dissociation of adsorbed SiH2I2 into adsorbed SiHI2 and adsorbed H on the Si-terminated (011) surface of PtSi (b < a < c setting) precovered with 6.3 I per nm², lateral cell area: 1.58 nm² / r²SCAN+rVV10//rev-vdW-DF2 (remark: the same calculation in rev-vdW-DF2 missed its lab check on clean surfaces' barriers; the surface itself rearranges) / E_a from the adsorbed reactant: 1.98 eV / E_a,rev (from separately adsorbed products): 1.24 eV
reaction SiN(C(CH3)(NCH3))(CH3)* → Me-amd* + Si* on Ni/Si-terminated NiSi(010) (axes b < a < c), Me-amd: N,N'-dimethylacetamidinate / RPBE//rev-vdW-DF2 / E_a from the adsorbed reactant: 0.57 eV
reaction Rh(hfac)(CO)2* → Rh(hfac)(CO)* + CO* on Rh(111) precovered with 0.6 hfac per nm², 1.57 nm² cell, hfac: hexafluoroacetylacetonate / RPBE//rev-vdW-DF2 / E_a from the adsorbed reactant: 0.08 eV / E_TS − E(gas-phase reactant): 0.14 eV / change in transition-state energy from the clean surface, with both energies relative to the gas: 0.28 eV
the reaction AlClI3* → AlI3* + Cl* on Al/Cu-terminated θ-CuAl2(101) / rev-vdW-DF2 (remark: this method missed its lab check; the path may rise further; only an estimate, as no saddle converged; further bonds break past the saddle) / E_a from the adsorbed reactant: 0.22 eV
the reaction Ru(C6H6)(chd)* → Ru(cyclo[CH2CHCHCHCHCH])(C6H6)* + H* on Ru(10-15) precovered with 5.9 NH per nm², 1.69 nm² cell, chd: 1,3-cyclohexadiene / optB88-vdW//rev-vdW-DF2 (remark: the same calculation in rev-vdW-DF2 missed its lab check on clean surfaces' barriers; the layer rearranges into a higher form than its reference, and a lower one may exist; the barrier may be far too high, as the path may not begin at the reactant's lowest pose; the search may have missed a lower arrangement of the layer; DFT didn't follow the whole path) / E_a from the adsorbed reactant: 1.07 eV
CHC(O)CCO* fragmentation step giving CHC(C)O* + CO* on an Ir(100) slab / RPBE//rev-vdW-DF2 / E_a from the adsorbed reactant: 0.41 eV
reaction Co(CH2CHCH2)(CO)3* → Co(CH2CHCH2)(CO)2* + CO* on Co/Si-terminated CoSi(100) precovered with 2.6 N(CH3)2 per nm², lateral cell area: 1.56 nm² / rev-vdW-DF2 (remark: this method missed its lab check on clean surfaces' barriers; an adsorbed state may be short-lived) / E_a from the adsorbed reactant: 0.15 eV
decomposition of Si3H8* to SiH3SiH2* + SiH3* on t-MoSi2(112) with Si termination and a precoverage of 6.5 Br/nm², lateral cell area: 1.24 nm² / optB88-vdW//rev-vdW-DF2 (remark: the same calculation in rev-vdW-DF2 missed its lab check on clean surfaces' barriers; the surface itself rearranges; the layer has a lower arrangement that the search missed; the barrier may be too high, as the path starts above the reactants' lowest state; the layer rearranges into a higher form than its reference, and a lower one may exist) / E_a from the adsorbed reactant: 1.94 eV
dissociation of adsorbed CH3CH(CH3)O into adsorbed CH3CHCH3 and O on the N/Ti-terminated TiN(100) surface / rev-vdW-DF2 (remark: this method missed its lab check) / E_a from the adsorbed reactant: 1.81 eV
reaction AlH3(N(CH3)3)* → AlH3* + N(CH3)3* on Al/Ir-terminated IrAl(110) precovered with 3.9 Al per nm², lateral cell area: 1.02 nm² / rev-vdW-DF2 (remark: this method missed its lab check on clean surfaces' barriers; the surface itself rearranges; the barrier may be far too high, as the path may not begin at the reactant's lowest pose; only an estimate, as no saddle converged) / E_a from the adsorbed reactant: 0.84 eV
dissociation of adsorbed HCHO into adsorbed CH2 and O on the Co/Si-terminated CoSi2(110) surface / RPBE//rev-vdW-DF2 / E_a from the adsorbed reactant: 0.73 eV / E_TS − E(gas-phase reactant): -0.59 eV
the reaction Hf(CH3O)(MeCp)2(NH)* → Hf(CH3OH)(MeCp)2N* on Hf/N-terminated HfN(100) / rev-vdW-DF2 (remark: this method missed its lab check) / E_a from the adsorbed reactant: 2.51 eV
the reaction HCOOH* → CHOH* + O* on Mo(110) precovered with 4.5 N(CH3)2 per nm², 1.12 nm² cell / r²SCAN+rVV10//rev-vdW-DF2 (remark: the same calculation in rev-vdW-DF2 missed its lab check on clean surfaces' barriers; the layer rearranges into a higher form than its reference, and a lower one may exist) / E_a from the adsorbed reactant: 0.33 eV / E_a,rev (from separately adsorbed products): 1.95 eV / change in transition-state energy from the clean surface, with both energies relative to the gas: 0.67 eV
Hf(CH3O)* → Hf* + CH3O* on the Si-terminated HfSi(210) surface (b < c < a setting) / optB88-vdW//rev-vdW-DF2 (remark: the same calculation in rev-vdW-DF2 missed its lab check; the saddle has no imaginary mode on a rigid slab) / E_a from the adsorbed reactant: 1.46 eV
cleavage of Si2H6* into SiH3SiH2* and H* on CsCl-structured RuSi(110) with Ru/Si termination and 7.2 preadsorbed Cl per nm², lateral cell area: 0.97 nm² / rev-vdW-DF2 (remark: this method missed its lab check on clean surfaces' barriers; the surface itself rearranges; the layer rearranges into a higher form than its reference, and a lower one may exist) / E_a from the adsorbed reactant: 0.83 eV / change in transition-state energy from the clean surface, with both energies relative to the gas: 1.34 eV
SiBr2N(CH3)2* dissociation into SiBrN(CH3)2* and Br* on the Si-terminated C49-TiSi2(021) surface (a < c < b) / RPBE//rev-vdW-DF2 / E_a from the adsorbed reactant: 0.13 eV